Computed values

| crystal | space group | case | theory | remark | result |
|---|---|---|---|---|---|
| NaLiZnO2 | P3m1 | Al substituting for Zn, 1 in 9 | r2SCAN meta-GGA | - | lattice constant a 3.278 Å; lattice constant c 5.811 Å; mean distance from the doped site to its 4 nearest neighbours 1.794 Å; change in volume per atom 1.104 % |
| BaSrMg4 | F-43m | neutral point defect Sr_i, 24-atom cell | DFT-LDA | - | density of states within about 0.4 eV of the Fermi level 0.777 states/eV per atom |
| Pd2CuIn | I4/mmm | neutral point defect Cu_In, 32-atom cell | r2SCAN meta-GGA | - | mean outward shift of the defect site's first shell of neighbours -0.061 Å; largest shift of a host atom 0.072 Å |
| ZrNiGe(001) slab | Pnma | 14.6 Å film | DFT-LDA | - | density of states within about 0.2 eV of the Fermi level 0.597 states/eV per atom |
| NiCuSb2(11-20) slab | P-3m1 | 8.1 Å film | r²SCAN+rVV10 | - | work function 4.6 eV |
| HfAu5(010) slab | Cmmm | 18.1 Å film | vdW-DF-C09 | - | work function 4.6 eV |
| Sr2MnS2F2 | P-4m2 | neutral point defect Va_Sr, 28-atom cell | DFT (PBEsol) | doubtful | net spin moment of the cell 0.112 μB; largest spin moment on one atom 3.299 μB |
| Mg3RuPd2Sn3(10-10) slab | P-62m | 13.1 Å film | vdW-DF2 | doubtful: it includes the strain energy of another functional's geometry | surface energy 0.6 J/m2 |
| ZrTiI4 | - | neutral Zr vacancy in a sheet, 36-atom cell, from the pure elements | r²SCAN+D3(BJ)-ATM | doubtful: it includes the strain energy of another functional's geometry | defect formation energy 0.3 eV |
| PdAuSb2(10-10) slab | P-3m1 | 14.7 Å film | r²SCAN+SOC | - | surface energy 0.6 J/m2 |
| TiV2C | Cmcm | - | r2SCAN meta-GGA | - | density of states within about 0.2 eV of the Fermi level 0.653 states/eV per atom |
| Mn2Pt9Sn | P4/mmm | neutral point defect Va_Pt (site 4 of 4), 24-atom cell | DFT-LDA | - | density of states within about 0.4 eV of the Fermi level 0.745 states/eV per atom; spin polarisation near the Fermi level 29.44 %; net spin moment of the cell 16.25 μB; largest spin moment on one atom 3.616 μB |